{"formula": "bare Rh(111)", "case": "W atom (bonded to 6 F, and to Rh of the surface) of intact adsorbed WF6, coverage 1.01 per nm²", "xc": "PBEsol ΔSCF on r2SCAN+rVV10 geometries", "remark": "not checked against measurements; less sure for a transition metal in a compound", "W 4f7/2 binding energy shift relative to W bonded to 6 F in gas-phase WF6, with the work function of the adsorbate-free surface added [eV]": -5.82}